Simulation summary

K3V(O2)4 (space group I-42m) by r2SCAN -> Pugh's ratio B/G 2.01, longitudinal elastic wave velocity (v_l) 4.80 km/s, transverse sound velocity 2.62 km/s, mean sound velocity v_m 2.93 km/s, Debye temperature θ_D 360 K, glass limit of κ_lat 0.95 W m-1 K-1